| Compound | Space group | Theory | Remark | Excess enthalpy over a mechanical mixture of I-4m2 AgIn2SbTe2 and I-4m2 AgIn2BiTe2 [meV atom⁻¹] |
|---|---|---|---|---|
| Ag2In4BiSbTe4 | C222 | DFT (LDA) | doubtful: it includes the strain energy of another functional's geometry | 0.812 |